Zn2PI, 2D sheet, bilayer, parallel stacking, I over P
functional: PET-MAD-S 1.6+D3(BJ) (machine-learned potential)
interlayer binding energy of the bilayer: 0.231 J/m2

Bi2ScAlO6 [R3m], (1,1) superlattice
functional: RPBE
CBM effective mass: 0.41 m_0

TaNbN2 [Pmma]
functional: WC
DOS within ~0.4 eV of E_F: 0.189 states/eV per atom

ZrHfTiPdSi4 [Pm], (1,1) superlattice
functional: PET-OMat-S (machine-learned potential)
formation energy from the elements: -0.63 eV/atom